Relaxed structures from a DFT study of these cases:
- interstitial C in Zr2Si (I4/mcm)
- the rearranged defect that began as C on Zr's site in Zr2Si (I4/mcm)
- C on Si's site in Zr2Si (I4/mcm)

They can include metastable forms and reference structures, such as a clean host or a free molecule. Learned potentials proposed many of the starting structures, and made any amorphous part.

A periodic cell (CSi64Zr128), relaxed in r2SCAN:
193
Lattice="-13.2533 0 -10.6049 0 13.2533 -10.6049 0 -13.2533 -10.6049" pbc="T T T"
Zr -12.138 -2.198 -29.083
Zr -12.206 -4.361 -26.5
Zr -10.972 -1.032 -26.493
Zr -8.891 1.049 -26.51
Zr -12.205 2.277 -26.507
Si -9.933 -3.313 -25.178
Si -6.627 0.003 -25.187
Si -9.937 3.313 -25.187
Zr -10.983 -5.583 -23.858
Zr -12.208 -2.268 -23.856
Zr -5.59 -2.265 -23.866
Zr -8.892 -1.044 -23.857
Zr -10.984 1.048 -23.857
Zr -7.672 2.268 -23.861
Zr -12.205 4.35 -23.866
Si -9.939 -3.313 -22.535
Si -6.629 0.002 -22.536
Si -9.938 3.311 -22.536
Zr -12.138 8.825 -21.29
Zr -12.204 -10.975 -21.212
Zr -10.986 -7.671 -21.211
Zr -8.895 -5.581 -21.211
Zr -12.208 -4.358 -21.21
Zr -5.592 -4.363 -21.212
Zr -7.674 -2.266 -21.209
Zr -10.985 -1.045 -21.209
Zr -4.373 -1.037 -21.209
Zr -8.896 1.043 -21.211
Zr -2.277 1.06 -21.209
Zr -12.206 2.266 -21.209
Zr -5.582 2.268 -21.209
Zr -7.671 4.358 -21.209
Zr -10.977 5.567 -21.209
Zr -8.88 7.663 -21.209
Si -9.937 -9.935 -19.885
Si -6.631 -6.63 -19.885
Si -9.941 -3.313 -19.884
Si -3.357 -3.313 -19.884
Si -6.631 0.003 -19.883
Si 0 0.043 -19.884
Si -9.937 3.309 -19.883
Si -3.317 3.318 -19.883
Si -6.622 6.623 -19.883
Si -9.896 9.94 -19.884
Zr -10.977 -12.193 -18.56
Zr -12.206 -8.892 -18.559
Zr -8.896 -7.67 -18.558
Zr -10.985 -5.581 -18.56
Zr -4.373 -5.59 -18.56
Zr -7.674 -4.36 -18.559
Zr -12.208 -2.268 -18.558
Zr -5.592 -2.264 -18.556
Zr -8.895 -1.046 -18.557
Zr -10.986 1.045 -18.557
Zr -4.364 1.051 -18.56
Zr -7.672 2.268 -18.558
Zr -1.049 2.279 -18.556
Zr -12.204 4.348 -18.556
Zr -5.581 4.358 -18.558
Zr -8.889 5.575 -18.56
Zr -7.661 8.891 -18.556
Zr -1.115 -4.428 -18.478
Zr -2.262 -1.052 -18.544
Zr -10.992 7.678 -18.544
Si -9.938 -9.938 -17.232
Si -6.629 -6.629 -17.232
Si -9.939 -3.313 -17.234
Si -3.335 -3.309 -17.216
Si -6.629 0.004 -17.232
Si -0.004 0.022 -17.216
Si -9.936 3.311 -17.232
Si -3.317 3.316 -17.232
Si -13.249 6.605 -17.216
Si -6.624 6.623 -17.232
Si -9.918 9.936 -17.216
Zr -5.582 -10.985 -15.907
Zr -7.672 -8.895 -15.907
Zr -10.984 -7.674 -15.911
Zr -4.362 -7.676 -15.905
Zr -8.892 -5.583 -15.911
Zr -2.281 -5.595 -15.888
Zr -12.208 -4.359 -15.913
Zr -5.59 -4.362 -15.902
Zr -7.671 -2.267 -15.91
Zr -1.048 -2.266 -15.895
Zr -10.983 -1.044 -15.91
Zr -4.359 -1.043 -15.91
Zr -8.894 1.046 -15.907
Zr -2.271 1.045 -15.91
Zr -12.207 2.269 -15.91
Zr -5.582 2.269 -15.906
Zr -7.671 4.358 -15.906
Zr -1.046 4.358 -15.91
Zr -10.983 5.581 -15.91
Zr -4.359 5.581 -15.907
Zr -8.895 7.669 -15.91
Zr -2.27 7.67 -15.91
Zr -5.582 8.894 -15.91
Zr -7.663 10.988 -15.902
Si -3.316 -9.94 -14.582
Si -6.627 -6.63 -14.582
Si -0.001 -6.634 -14.573
Si -9.933 -3.314 -14.59
Si -3.321 -3.314 -14.573
Si -6.627 0 -14.582
Si 0.001 0.007 -14.573
Si -9.94 3.313 -14.582
Si -3.314 3.313 -14.582
Si -6.627 6.626 -14.582
Si 0.001 6.619 -14.59
Si -3.321 9.941 -14.59
Zr -4.362 -12.204 -13.258
Zr -1.048 -10.977 -13.261
Zr -5.582 -8.895 -13.256
Zr -8.891 -7.676 -13.258
Zr -2.27 -7.674 -13.252
Zr -10.972 -5.595 -13.275
Zr -4.361 -5.583 -13.252
Zr -7.663 -4.362 -13.261
Zr -1.046 -4.359 -13.251
Zr -12.206 -2.266 -13.268
Zr -5.582 -2.267 -13.253
Zr -8.895 -1.043 -13.254
Zr -2.27 -1.044 -13.253
Zr -10.983 1.045 -13.254
Zr -4.359 1.046 -13.257
Zr -7.671 2.269 -13.257
Zr -1.046 2.269 -13.253
Zr -12.207 4.358 -13.253
Zr -5.582 4.358 -13.257
Zr -8.894 5.581 -13.257
Zr -2.271 5.581 -13.254
Zr -4.359 7.669 -13.254
Zr -7.671 8.894 -13.253
Zr -1.048 8.892 -13.268
Si -3.316 -9.938 -11.931
Si -6.624 -6.629 -11.931
Si 0 -6.627 -11.93
Si -9.918 -3.309 -11.948
Si -3.314 -3.313 -11.93
Si -13.249 0.022 -11.948
Si -6.624 0.004 -11.932
Si 0 0.001 -11.93
Si -9.936 3.316 -11.932
Si -3.317 3.311 -11.932
Si -6.629 6.623 -11.932
Si -0.004 6.605 -11.948
Si -3.335 9.936 -11.948
Zr -1.115 11.055 -10.685
Zr -1.047 -8.892 -10.604
Zr -4.357 -7.67 -10.606
Zr -2.268 -5.581 -10.604
Zr -5.579 -4.36 -10.604
Zr -7.661 -2.264 -10.607
Zr -1.045 -2.268 -10.605
Zr -10.992 -1.052 -10.62
Zr -4.358 -1.046 -10.606
Zr -2.268 1.045 -10.606
Zr -8.889 1.051 -10.603
Zr -5.581 2.268 -10.606
Zr -1.049 4.348 -10.607
Zr -7.672 4.358 -10.606
Zr -4.364 5.575 -10.603
Zr -2.262 7.678 -10.62
Si 0 -6.626 -9.279
Si -3.313 -3.313 -9.279
Si -6.622 0.003 -9.28
Si 0 -0.001 -9.279
Si -3.317 3.309 -9.28
Si 0 6.583 -9.279
C 0 9.94 -9.279
Zr -2.268 -7.671 -7.953
Zr -4.358 -5.581 -7.953
Zr -1.045 -4.358 -7.953
Zr -5.579 -2.266 -7.954
Zr -8.88 -1.037 -7.955
Zr -2.268 -1.045 -7.955
Zr -4.357 1.043 -7.953
Zr -7.671 2.268 -7.954
Zr -1.047 2.266 -7.954
Zr -5.582 4.358 -7.954
Zr -2.277 5.567 -7.955
Si 0 -6.627 -6.629
Si -3.314 -3.313 -6.629
Si -6.624 0.002 -6.627
Si 0 0.001 -6.629
Si -3.316 3.311 -6.627
Zr -1.046 -2.268 -5.308
Zr -4.361 -1.044 -5.306
Zr -2.27 1.048 -5.306
Zr -1.048 4.35 -5.297
Si -0.001 0.007 -3.985
Zr -2.281 -1.032 -2.671

A periodic cell (CSi64Zr127), relaxed in r2SCAN:
192
Lattice="-13.2533 0 -10.6049 0 13.2533 -10.6049 0 -13.2533 -10.6049" pbc="T T T"
Zr -12.212 -2.261 -29.158
Zr -10.991 1.043 -29.164
Zr -12.206 -4.357 -26.501
Zr -10.983 -1.043 -26.504
Zr -8.896 1.049 -26.508
Zr -12.211 2.283 -26.505
Si -13.25 -6.635 -25.185
Si -9.938 -3.314 -25.176
Si -6.626 0.002 -25.184
Si -9.937 3.323 -25.186
Si -13.244 6.699 -25.17
Zr -10.983 -5.587 -23.86
Zr -12.21 -2.264 -23.86
Zr -8.893 -1.042 -23.858
Zr -10.984 1.053 -23.862
Zr -7.671 2.27 -23.86
Zr -12.197 4.4 -23.862
Si -13.235 6.692 -22.561
Si -13.251 -6.632 -22.538
Si -9.938 -3.314 -22.54
Si -6.626 0.002 -22.532
Si -9.939 3.32 -22.535
Zr -12.215 -10.986 -21.203
Zr -10.986 -7.68 -21.211
Zr -8.891 -5.584 -21.214
Zr -12.21 -4.356 -21.216
Zr -5.561 -4.357 -21.217
Zr -7.668 -2.271 -21.21
Zr -10.985 -1.042 -21.212
Zr -4.354 -1.045 -21.21
Zr -8.896 1.047 -21.208
Zr -2.28 1.051 -21.194
Zr -12.211 2.28 -21.213
Zr -5.582 2.267 -21.201
Zr -7.672 4.355 -21.206
Zr -10.965 5.611 -21.214
Zr -8.879 7.697 -21.19
Zr -12.142 8.926 -21.225
Si -9.942 -9.948 -19.883
Si -13.25 -6.62 -19.887
Si -6.617 -6.627 -19.892
Si -9.94 -3.313 -19.894
Si -3.295 -3.303 -19.882
Si -6.632 -0.004 -19.879
Si -0.004 0.011 -19.872
Si -9.944 3.313 -19.884
Si -3.315 3.319 -19.871
Si -6.63 6.618 -19.884
Si -13.229 6.657 -19.895
Si -9.936 9.939 -19.827
Zr -12.208 -8.885 -18.552
Zr -8.889 -7.677 -18.566
Zr -10.979 -5.579 -18.573
Zr -4.344 -5.581 -18.569
Zr -7.67 -4.358 -18.567
Zr -12.208 -2.269 -18.583
Zr -5.578 -2.27 -18.561
Zr -8.909 -1.053 -18.552
Zr -2.265 -1.038 -18.551
Zr -10.989 1.034 -18.557
Zr -12.203 4.364 -18.561
Zr -5.587 4.354 -18.551
Zr -8.891 5.573 -18.555
Zr -4.368 7.664 -18.563
Zr -4.366 1.049 -18.547
Zr -7.682 2.258 -18.548
Zr -1.047 2.279 -18.547
Zr -10.977 7.665 -18.544
Zr -7.668 8.884 -18.543
Zr -8.9 12.216 -18.547
Si -9.942 -9.937 -17.232
Si -13.234 -6.589 -17.226
Si -6.613 -6.634 -17.25
Si -9.951 -3.321 -17.219
Si -3.308 -3.313 -17.232
Si -6.64 -0.005 -17.225
Si 0 0.009 -17.219
Si -9.945 3.294 -17.219
Si -3.314 3.322 -17.222
Si -13.246 6.628 -17.228
Si -6.629 6.618 -17.22
Si -9.941 9.939 -17.241
Zr -5.577 -10.986 -15.91
Zr -7.666 -8.897 -15.914
Zr -10.986 -7.659 -15.9
Zr -4.349 -7.678 -15.914
Zr -8.875 -5.613 -15.93
Zr -2.265 -5.586 -15.907
Zr -5.579 -4.37 -15.91
Zr -12.204 -4.296 -15.894
Zr -7.668 -2.272 -15.911
Zr -1.047 -2.264 -15.899
Zr -4.37 -1.048 -15.902
Zr -8.926 1.003 -15.881
Zr -2.272 1.051 -15.898
Zr -12.204 2.219 -15.893
Zr -5.589 2.26 -15.896
Zr -7.677 4.345 -15.897
Zr -1.043 4.393 -15.899
Zr -10.986 5.565 -15.901
Zr -4.351 5.591 -15.9
Zr -8.898 7.668 -15.894
Zr -2.258 7.703 -15.915
Zr -5.581 8.889 -15.905
Zr -7.673 10.983 -15.9
Zr -11.116 -1.177 -15.783
Si -3.309 -9.945 -14.585
Si -6.612 -6.643 -14.59
Si -9.846 -3.393 -14.633
Si -3.317 -3.316 -14.583
Si -6.651 -0.017 -14.564
Si -0.001 0.008 -14.578
Si -9.949 3.287 -14.571
Si -3.312 3.323 -14.577
Si -6.625 6.622 -14.577
Si -3.308 9.937 -14.576
C -12.985 -2.261 -14.388
Zr -4.36 -12.203 -13.256
Zr -5.577 -8.902 -13.255
Zr -8.885 -7.666 -13.257
Zr -2.264 -7.679 -13.257
Zr -10.947 -5.553 -13.274
Zr -4.358 -5.589 -13.258
Zr -7.642 -4.397 -13.272
Zr -1.047 -4.363 -13.26
Zr -5.601 -2.288 -13.257
Zr -2.276 -1.042 -13.259
Zr -4.371 1.047 -13.253
Zr -7.684 2.249 -13.25
Zr -1.04 2.287 -13.259
Zr -12.215 4.337 -13.254
Zr -5.582 4.357 -13.254
Zr -8.893 5.57 -13.254
Zr -2.252 5.602 -13.258
Zr -4.35 7.678 -13.257
Zr -7.664 8.894 -13.253
Zr -0.867 9.117 -13.301
Zr -5.563 10.992 -13.252
Zr -8.926 -1.14 -13.231
Zr -11.001 1.014 -13.23
Si -11.679 -2.573 -13.057
Si -3.267 9.942 -11.952
Si -3.314 -9.941 -11.925
Si -6.625 -6.635 -11.923
Si -3.322 -3.318 -11.937
Si -6.653 -0.022 -11.934
Si -0.002 0.008 -11.937
Si -9.945 3.296 -11.929
Si -3.309 3.324 -11.936
Si -6.621 6.626 -11.931
Zr -1.048 -8.891 -10.599
Zr -4.359 -7.677 -10.603
Zr -2.272 -5.587 -10.612
Zr -5.599 -4.359 -10.608
Zr -7.691 -2.282 -10.579
Zr -1.052 -2.267 -10.619
Zr -11.019 -1.096 -10.604
Zr -4.373 -1.048 -10.616
Zr -8.92 1.013 -10.603
Zr -2.27 1.053 -10.615
Zr -5.584 2.264 -10.614
Zr -7.672 4.352 -10.608
Zr -1.036 4.391 -10.618
Zr -4.343 5.595 -10.613
Zr -2.24 7.698 -10.611
Zr -1.026 10.991 -10.568
Si -3.331 -3.32 -9.295
Si -6.638 -0.003 -9.29
Si -0.002 0.003 -9.296
Si -3.305 3.32 -9.292
Zr -1.054 -4.354 -7.968
Zr -5.602 -2.265 -7.967
Zr -2.302 -1.029 -8.009
Zr -4.37 1.052 -7.968
Zr -7.674 2.265 -7.957
Zr -1.038 2.271 -7.958
Zr -5.575 4.354 -7.965
Zr -2.254 5.588 -7.964
Zr -1.033 8.898 -7.961
Zr -2.263 -7.66 -7.945
Si -3.355 -3.322 -6.676
Si -0.01 -0.007 -6.661
Si -6.63 0 -6.627
Si -3.307 3.313 -6.638
Zr -1.156 -2.21 -5.415
Zr -4.369 -1.046 -5.305
Zr -2.271 1.038 -5.309
Zr -1.039 4.349 -5.305
Si -0.04 -0.034 -3.957
Zr -2.249 -1.058 -2.648
Zr -1.058 2.241 -2.639
Si -0.025 0.014 -1.271

A periodic cell (CSi64Zr127), relaxed in r2SCAN:
192
Lattice="-13.2533 0 -10.6049 0 13.2533 -10.6049 0 -13.2533 -10.6049" pbc="T T T"
Si -13.246 -0.003 -30.51
Zr -12.208 -4.356 -26.509
Zr -10.985 -1.047 -26.515
Zr -8.896 1.039 -26.514
Zr -12.208 2.27 -26.513
Si -9.939 -3.314 -25.17
Si -6.627 0 -25.188
Si -9.934 3.308 -25.188
Si -13.222 6.651 -25.158
Zr -10.984 -5.584 -23.858
Zr -12.209 -2.267 -23.859
Zr -8.893 -1.045 -23.86
Zr -10.985 1.046 -23.86
Zr -7.67 2.268 -23.861
Zr -12.193 4.371 -23.86
Si -13.214 6.657 -22.553
Si -9.938 -3.314 -22.535
Si -6.626 0.001 -22.533
Si -9.936 3.311 -22.532
Zr -8.921 7.758 -21.251
Zr -12.075 8.905 -21.266
Zr -12.215 -10.991 -21.216
Zr -10.986 -7.681 -21.212
Zr -8.891 -5.586 -21.212
Zr -12.209 -4.357 -21.207
Zr -5.559 -4.356 -21.216
Zr -7.667 -2.27 -21.208
Zr -10.986 -1.046 -21.201
Zr -4.355 -1.043 -21.209
Zr -8.895 1.043 -21.206
Zr -2.274 1.062 -21.199
Zr -12.208 2.271 -21.209
Zr -5.584 2.272 -21.203
Zr -7.673 4.361 -21.205
Zr -10.963 5.591 -21.207
Si -9.942 -9.955 -19.893
Si -13.25 -6.621 -19.881
Si -6.616 -6.628 -19.895
Si -9.939 -3.316 -19.897
Si -3.284 -3.3 -19.9
Si -6.631 -0.002 -19.879
Si -9.94 3.308 -19.881
Si -3.317 3.324 -19.874
Si -6.643 6.638 -19.889
Si -13.224 6.654 -19.9
Si -9.948 9.929 -19.775
Zr -10.989 -12.219 -18.572
Zr -12.206 -8.893 -18.556
Zr -8.888 -7.683 -18.571
Zr -10.977 -5.584 -18.557
Zr -4.344 -5.575 -18.569
Zr -7.664 -4.362 -18.567
Zr -5.573 -2.27 -18.565
Zr -2.258 -1.04 -18.566
Zr -4.364 1.049 -18.551
Zr -1.044 2.269 -18.556
Zr -12.205 4.364 -18.561
Zr -5.587 4.364 -18.554
Zr -8.891 5.575 -18.552
Zr -7.671 8.893 -18.556
Zr -12.213 10.987 -18.574
Zr -8.905 12.202 -18.567
Zr -12.209 -2.268 -18.536
Zr -8.907 -1.052 -18.544
Zr -10.99 1.037 -18.544
Zr -7.677 2.263 -18.548
Zr -10.974 7.661 -18.548
Si -9.938 -9.95 -17.24
Si -13.236 -6.609 -17.224
Si -6.613 -6.631 -17.249
Si -9.941 -3.327 -17.234
Si -3.304 -3.309 -17.238
Si -6.636 -0.004 -17.228
Si 0.001 0 -17.233
Si -9.941 3.302 -17.223
Si -3.313 3.319 -17.225
Si -13.248 6.634 -17.234
Si -6.626 6.629 -17.224
Si -9.942 9.937 -17.235
Zr -5.584 -10.984 -15.917
Zr -7.667 -8.896 -15.914
Zr -10.977 -7.682 -15.911
Zr -4.357 -7.665 -15.912
Zr -8.874 -5.621 -15.926
Zr -2.265 -5.578 -15.912
Zr -5.573 -4.364 -15.913
Zr -12.195 -4.347 -15.874
Zr -7.661 -2.272 -15.912
Zr -1.046 -2.267 -15.905
Zr -4.368 -1.048 -15.904
Zr -8.923 1.012 -15.889
Zr -2.27 1.046 -15.905
Zr -12.216 2.264 -15.9
Zr -5.587 2.259 -15.897
Zr -7.674 4.354 -15.902
Zr -1.037 4.376 -15.899
Zr -10.985 5.574 -15.902
Zr -4.348 5.591 -15.901
Zr -8.894 7.67 -15.901
Zr -2.24 7.693 -15.891
Zr -5.568 8.897 -15.9
Zr -7.67 10.981 -15.906
Zr -11.041 -1.1 -15.829
Si -9.852 -3.389 -14.734
Si -3.319 -9.93 -14.586
Si -6.624 -6.619 -14.577
Si 0 -6.625 -14.579
Si -3.317 -3.312 -14.579
Si -6.657 -0.021 -14.563
Si -0.001 0 -14.58
Si -9.946 3.297 -14.574
Si -3.311 3.317 -14.577
Si -6.62 6.627 -14.577
Si -3.28 9.944 -14.559
Zr -4.365 -12.193 -13.255
Zr -1.055 -10.978 -13.254
Zr -5.586 -8.888 -13.254
Zr -8.88 -7.681 -13.256
Zr -2.271 -7.667 -13.255
Zr -4.364 -5.578 -13.254
Zr -1.05 -4.358 -13.255
Zr -5.606 -2.287 -13.255
Zr -2.273 -1.044 -13.255
Zr -11.002 1.021 -13.251
Zr -4.375 1.041 -13.253
Zr -7.683 2.249 -13.253
Zr -1.041 2.273 -13.255
Zr -12.212 4.351 -13.255
Zr -5.582 4.354 -13.256
Zr -8.891 5.573 -13.255
Zr -2.247 5.592 -13.252
Zr -4.34 7.68 -13.256
Zr -7.664 8.896 -13.255
Zr -5.56 10.99 -13.254
Zr -10.9 -5.548 -13.23
Zr -7.749 -4.351 -13.218
Zr -8.947 -1.187 -13.219
Zr -0.916 8.982 -13.25
Si -11.57 -2.77 -13.016
Si -3.319 -9.929 -11.924
Si -6.637 -6.616 -11.924
Si 0 -6.626 -11.93
C -9.861 -3.444 -11.932
Si -3.321 -3.313 -11.93
Si -6.662 -0.035 -11.936
Si -0.001 0 -11.929
Si -9.946 3.297 -11.935
Si -3.311 3.315 -11.933
Si -6.618 6.627 -11.933
Si -3.271 9.949 -11.949
Zr -7.788 -2.314 -10.655
Zr -10.998 -1.176 -10.691
Zr -1.049 -8.887 -10.599
Zr -4.367 -7.663 -10.6
Zr -2.27 -5.58 -10.602
Zr -5.601 -4.349 -10.604
Zr -1.051 -2.266 -10.606
Zr -4.373 -1.051 -10.611
Zr -8.932 1 -10.622
Zr -2.271 1.044 -10.609
Zr -5.588 2.251 -10.614
Zr -7.672 4.35 -10.61
Zr -1.035 4.378 -10.613
Zr -4.344 5.59 -10.614
Zr -2.228 7.695 -10.625
Zr -1 10.986 -10.622
Si -3.316 -3.312 -9.28
Si -6.651 -0.029 -9.302
Si -0.002 0.001 -9.277
Si -3.312 3.317 -9.291
Zr -4.36 -5.577 -7.951
Zr -5.585 -2.273 -7.956
Zr -2.27 -1.04 -7.95
Zr -4.373 1.045 -7.968
Zr -7.677 2.254 -7.966
Zr -1.045 2.275 -7.96
Zr -5.581 4.353 -7.966
Zr -2.255 5.591 -7.968
Zr -1.031 8.902 -7.961
Zr -2.264 -7.661 -7.944
Zr -1.042 -4.354 -7.948
Si -3.306 -3.308 -6.626
Si -6.633 -0.007 -6.633
Si -0.008 0.007 -6.623
Si -3.316 3.322 -6.642
Zr -1.055 -2.251 -5.314
Zr -4.36 -1.046 -5.306
Zr -2.281 1.062 -5.312
Zr -1.05 4.367 -5.308
Si -0.042 0.023 -3.979
Zr -2.293 -1.009 -2.654
Si -0.036 0.03 -1.313

A periodic cell (CSi63Zr128), relaxed in r2SCAN:
192
Lattice="-13.2533 0 -10.6049 0 13.2533 -10.6049 0 -13.2533 -10.6049" pbc="T T T"
Zr -12.214 -2.257 -29.165
Zr -10.996 1.039 -29.165
Zr -12.208 -4.361 -26.511
Zr -10.982 -1.045 -26.511
Zr -8.893 1.045 -26.511
Zr -12.208 2.271 -26.511
Si -9.938 -3.315 -25.185
Si -6.619 0.001 -25.183
Si -9.939 3.315 -25.185
Zr -10.985 -5.586 -23.861
Zr -12.208 -2.269 -23.861
Zr -8.888 -1.046 -23.86
Zr -10.984 1.046 -23.861
Zr -7.667 2.269 -23.861
Zr -12.207 4.365 -23.86
Si -9.938 -3.315 -22.537
Si -6.618 0 -22.536
Si -9.938 3.315 -22.537
Zr -12.236 -11.071 -21.241
Zr -10.989 -7.681 -21.21
Zr -8.896 -5.585 -21.21
Zr -12.207 -4.363 -21.211
Zr -5.571 -4.354 -21.212
Zr -7.667 -2.269 -21.21
Zr -10.982 -1.046 -21.213
Zr -4.344 -1.037 -21.208
Zr -8.89 1.046 -21.211
Zr -2.182 1.017 -21.241
Zr -12.208 2.271 -21.213
Zr -5.573 2.264 -21.21
Zr -7.668 4.357 -21.21
Zr -10.984 5.586 -21.21
Zr -8.899 7.683 -21.212
Zr -12.216 8.91 -21.208
Si -9.956 -9.953 -19.891
Si -6.627 -6.627 -19.886
Si -9.939 -3.315 -19.885
Si -3.297 -3.301 -19.891
Si -6.622 0 -19.885
Si 0 0 -19.907
Si -9.939 3.314 -19.885
Si -3.301 3.297 -19.891
Si -6.627 6.627 -19.886
Si -9.953 9.956 -19.891
Zr -12.211 -8.899 -18.558
Zr -8.898 -7.677 -18.562
Zr -10.985 -5.583 -18.558
Zr -4.355 -5.576 -18.562
Zr -7.671 -4.358 -18.558
Zr -12.21 -2.267 -18.564
Zr -5.577 -2.266 -18.56
Zr -8.893 -1.045 -18.561
Zr -2.257 -1.039 -18.56
Zr -10.987 1.044 -18.564
Zr -4.354 1.043 -18.558
Zr -7.671 2.268 -18.558
Zr -1.039 2.257 -18.56
Zr -12.208 4.361 -18.561
Zr -5.576 4.355 -18.562
Zr -8.895 5.582 -18.558
Zr -10.987 7.676 -18.56
Zr -7.677 8.898 -18.562
Si -9.943 -9.943 -17.234
Si -6.627 -6.627 -17.232
Si -9.943 -3.313 -17.236
Si -3.311 -3.31 -17.234
Si -6.628 0.001 -17.233
Si 0 0 -17.211
Si -9.941 3.31 -17.236
Si -3.31 3.311 -17.234
Si -6.627 6.627 -17.232
Si -9.943 9.943 -17.234
Zr -5.573 -10.988 -15.904
Zr -7.67 -8.896 -15.907
Zr -10.986 -7.67 -15.908
Zr -4.355 -7.678 -15.902
Zr -8.899 -5.575 -15.902
Zr -2.268 -5.583 -15.908
Zr -12.209 -4.353 -15.904
Zr -5.583 -4.357 -15.907
Zr -7.68 -2.266 -15.904
Zr -1.045 -2.271 -15.906
Zr -10.979 -1.046 -15.914
Zr -4.361 -1.045 -15.906
Zr -8.9 1.045 -15.904
Zr -2.271 1.045 -15.906
Zr -12.207 2.274 -15.914
Zr -5.583 2.268 -15.908
Zr -7.678 4.355 -15.902
Zr -1.045 4.361 -15.906
Zr -10.988 5.573 -15.904
Zr -4.357 5.583 -15.907
Zr -8.896 7.67 -15.907
Zr -2.266 7.68 -15.904
Zr -5.575 8.899 -15.902
Zr -7.67 10.986 -15.908
Si -3.292 -9.954 -14.567
Si -6.627 -6.627 -14.58
Si 0.001 -6.634 -14.578
Si -9.961 -3.299 -14.567
Si -3.315 -3.315 -14.58
Si -6.634 -0.001 -14.578
Si 0 0 -14.578
Si -9.954 3.292 -14.567
Si -3.315 3.315 -14.58
Si -6.627 6.627 -14.58
Si -0.001 6.634 -14.578
Si -3.299 9.961 -14.567
Zr -4.331 -12.225 -13.251
Zr -5.57 -8.899 -13.253
Zr -8.895 -7.669 -13.255
Zr -2.264 -7.682 -13.253
Zr -10.989 -5.571 -13.253
Zr -4.358 -5.584 -13.255
Zr -7.683 -4.354 -13.253
Zr -1.046 -4.365 -13.255
Zr -5.586 -2.269 -13.256
Zr -8.922 -1.028 -13.251
Zr -2.269 -1.046 -13.257
Zr -4.365 1.046 -13.255
Zr -7.682 2.264 -13.253
Zr -1.046 2.269 -13.257
Zr -12.225 4.331 -13.251
Zr -5.584 4.358 -13.255
Zr -8.899 5.57 -13.253
Zr -2.269 5.586 -13.256
Zr -4.354 7.683 -13.253
Zr -7.669 8.895 -13.255
Zr -1.028 8.922 -13.251
Zr -5.571 10.989 -13.253
Zr -12.238 -2.174 -13.222
Zr -11.079 1.015 -13.222
Si -3.292 -9.96 -11.929
Si -6.627 -6.627 -11.93
Si 0 -6.635 -11.931
Si -9.961 -3.293 -11.929
Si -3.315 -3.315 -11.932
Si -6.635 0 -11.931
Si 0 0 -11.933
Si -9.96 3.292 -11.929
Si -3.315 3.315 -11.932
Si -6.627 6.627 -11.93
Si 0 6.635 -11.931
Si -3.293 9.961 -11.929
Zr -1.037 -8.91 -10.603
Zr -4.354 -7.683 -10.607
Zr -2.269 -5.586 -10.605
Zr -5.585 -4.357 -10.606
Zr -7.681 -2.264 -10.606
Zr -1.046 -2.271 -10.608
Zr -11.071 -1.017 -10.637
Zr -4.363 -1.046 -10.606
Zr -8.91 1.037 -10.603
Zr -2.271 1.046 -10.608
Zr -5.586 2.269 -10.605
Zr -7.683 4.354 -10.607
Zr -1.046 4.363 -10.606
Zr -4.357 5.585 -10.606
Zr -2.264 7.681 -10.606
Zr -1.017 11.071 -10.637
Si 0 -6.631 -9.281
Si -3.315 -3.314 -9.28
Si -6.631 0 -9.281
Si 0 0 -9.292
Si -3.314 3.315 -9.28
Si 0 6.631 -9.281
Zr -2.266 -7.676 -7.955
Zr -4.358 -5.582 -7.953
Zr -1.045 -4.361 -7.956
Zr -5.583 -2.268 -7.953
Zr -8.899 -1.043 -7.953
Zr -2.267 -1.044 -7.959
Zr -4.361 1.045 -7.956
Zr -7.676 2.266 -7.955
Zr -1.044 2.267 -7.959
Zr -5.582 4.358 -7.953
Zr -2.268 5.583 -7.953
Zr -1.043 8.899 -7.953
Si 0.001 -6.625 -6.628
Si -3.313 -3.31 -6.631
Si -6.625 -0.001 -6.628
Si 0 0 -6.621
Si -3.31 3.313 -6.631
Si -0.001 6.625 -6.628
Zr -1.046 -2.274 -5.309
Zr -4.353 -1.045 -5.299
Zr -2.274 1.046 -5.309
Zr -1.045 4.353 -5.299
Si 0 0 -4.091
Zr -2.174 -1.015 -2.617
Zr -1.015 2.174 -2.617
C 0 0 -0.886
